At the PBE+D2 level, a sheet of tetragonal FeTe (1 layer thick) (remark: doubtful: it includes the strain energy of another functional's geometry) shows an energy of formation of 0.1 eV per atom.
At the MACE-MPA-0 (machine-learned potential) level, TaMo2N3 (space group R32) shows an energy of formation of -0.6 eV per atom.